First-principles data

When NaCrTeS₄ (P2/m) is calculated with PBE, the average nearest-neighbor distance at the 6-coordinate Te site is 2.654 Å.